First-principles data

Rb$_2$AuSb (Cmcm, no. 63) / HSE06 / calculated least direct gap 1.68 eV
CaHfO2(OH)2 (P21212) / r²SCAN+rVV10 / calculated least direct gap 5.47 eV